With LAK on r2SCAN geometries, we obtain for an O atom (bonded to 2 Ga and 1 Zn; 3.37 Å from the defect) at an O vacancy holding one H (charge -1; as H on metal; the missing O was bonded to 1 In and 3 Zn; nearest metals Zn at 1.7 Å, Zn at 1.9 Å, Zn at 2.6 Å, In at 3.1 Å and Ga at 3.3 Å) in glassy InGaZnO4 (remark: such values missed their lab check; a learned potential made the glass; metals trap two of the electrons, and in HSE06 such forms are almost never as stable as charge +1) a ¹⁷O quadrupole coupling constant (C_Q) of 4.49 MHz.